Computed values

With r2SCAN+U, we obtain for KNiH9C2O10 (space group P-1, No. 2) (remark: the magnetic order is undecided) a largest atomic moment of 1.73 μB, a magnetisation of 0.11 T and a lead of parallel spins over the best other order of 0.0 meV per magnetic atom.
With r2SCAN+rVV10, we obtain for NaTaOCl4 (space group C2, No. 5) a volume of 22.2 Å³ per atom.